DFT results

[r2SCAN+rVV10] CaLa2Te4 [I-42d]: conduction-band effective mass = 0.60 m_0